formula  symmetry  case  method  remark  highest optical phonon frequency at Γ [cm⁻¹]
IrNbTaTi  #216  -  optB88-vdW  without LO-TO splitting  249
GaAl3AsSb3  Amm2  at 4 GPa  N12  without LO-TO splitting  378